Computed values

Calculations on BaLaO in P4/nmm, #129 with r2SCAN+rVV10 (remark: the magnetic order is undecided) yield a highest magnetic moment on any atom of 0.14 Bohr magnetons, a volume magnetization μ_0M of 0.07 T and an absolute DOS spin polarization at E_F of 16 %.
Calculations on hexagonal Laves phase NbFe2 with r²SCAN yield a highest magnetic moment on any atom of 2.61 Bohr magnetons, a volume magnetization μ_0M of 1.26 T, an absolute DOS spin polarization at E_F of 44 % and a magnetic energy difference ΔE = E_other − E_FM (lowest-energy other order) of 25 meV per magnetic atom.
With r²SCAN, we obtain for Ho6OsO12 in R-3, #148 (remark: 4f moments left out; the magnetic order is undecided) a highest magnetic moment on any atom of 0.91 Bohr magnetons, a volume magnetization μ_0M of 0.09 T and a magnetic energy difference ΔE = E_other − E_FM (lowest-energy other order) of -1 meV per magnetic atom.
Calculations on G-phase Ta6Co16Ge7 with r²SCAN yield a highest magnetic moment on any atom of 1.28 Bohr magnetons, a volume magnetization μ_0M of 0.00 T, an absolute DOS spin polarization at E_F of 0.00 % and a magnetic energy difference ΔE = E_other − E_FM (lowest-energy other order) of -16 meV per magnetic atom.
With r2SCAN+U, we obtain for FeV3(PO4)6 in R3 (remark: the magnetic order is undecided) a highest magnetic moment on any atom of 4.09 Bohr magnetons, a volume magnetization μ_0M of 0.14 T and a magnetic energy difference ΔE = E_other − E_FM (lowest-energy other order) of 0.0 meV per magnetic atom.
Calculations on Mn5Co6Ga in Cmmm, #65 with r²SCAN yield a highest magnetic moment on any atom of 3.02 Bohr magnetons, a volume magnetization μ_0M of 1.70 T, an absolute DOS spin polarization at E_F of 84 % and a magnetic energy difference ΔE = E_other − E_FM (lowest-energy other order) of 32 meV per magnetic atom.
Calculations on CrTiTaO6 in P4_2nm, #102 with r²SCAN yield a highest magnetic moment on any atom of 2.39 Bohr magnetons, a volume magnetization μ_0M of 0.00 T and a magnetic energy difference ΔE = E_other − E_FM (lowest-energy other order) of -5 meV per magnetic atom.
Calculations on antiperovskite Mn3NiN in Pm-3m, #221 with r²SCAN yield a highest magnetic moment on any atom of 3.08 Bohr magnetons, a volume magnetization μ_0M of 0.00 T, an absolute DOS spin polarization at E_F of 0.00 % and a magnetic energy difference ΔE = E_other − E_FM (lowest-energy other order) of -42 meV per magnetic atom.
With r2SCAN+rVV10, we obtain for Y6Se2S3 in R-3m, #166 (remark: the magnetic order is undecided) a highest magnetic moment on any atom of 0.19 Bohr magnetons, a volume magnetization μ_0M of 0.05 T, an absolute DOS spin polarization at E_F of 17 % and a magnetic energy difference ΔE = E_other − E_FM (lowest-energy other order) of 2 meV per magnetic atom.
Calculations on Li4Fe3Ti3Sn2O16 in Cm, #8 with r2SCAN+U yield a highest magnetic moment on any atom of 3.97 Bohr magnetons, a volume magnetization μ_0M of 0.00 T and a magnetic energy difference ΔE = E_other − E_FM (lowest-energy other order) of -6 meV per magnetic atom.
Calculations on NaMnCl4 in P2/c, #13 with r2SCAN+rVV10 yield a highest magnetic moment on any atom of 3.59 Bohr magnetons, a volume magnetization μ_0M of 0.00 T and a magnetic energy difference ΔE = E_other − E_FM (lowest-energy other order) of -17 meV per magnetic atom.
Measurements on Ca3Fe2(Fe1.5V1.5)O12 (alloy, garnet, Ia-3d) find a saturation moment per atom of 0.115 μB (ceramic, extrapolated to 0 K). With r2SCAN+U, we obtain for Ca6Fe7V3O24 in I-43d a highest magnetic moment on any atom of 3.86 Bohr magnetons, a volume magnetization μ_0M of 0.12 T and a magnetic energy difference ΔE = E_other − E_FM (lowest-energy other order) of -222 meV per magnetic atom.
With r2SCAN+U+rVV10, we obtain for MnMoTeO6 in P21212 a highest magnetic moment on any atom of 4.20 Bohr magnetons, a volume magnetization μ_0M of 0.00 T and a magnetic energy difference ΔE = E_other − E_FM (lowest-energy other order) of -10 meV per magnetic atom.
With r²SCAN, we obtain for NiGaAlO4 in Imma, #74 a highest magnetic moment on any atom of 1.63 Bohr magnetons, a volume magnetization μ_0M of 0.00 T and a magnetic energy difference ΔE = E_other − E_FM (lowest-energy other order) of -12 meV per magnetic atom.
Calculations on CuAs2O6 in C2/c, #15 with r2SCAN+U yield a highest magnetic moment on any atom of 0.77 Bohr magnetons, a volume magnetization μ_0M of 0.00 T and a magnetic energy difference ΔE = E_other − E_FM (lowest-energy other order) of -2.7 meV per magnetic atom.
With r²SCAN, we obtain for Sr2LaFe2O7 in I4/mmm, #139 (remark: the magnetic order is undecided) a highest magnetic moment on any atom of 3.40 Bohr magnetons.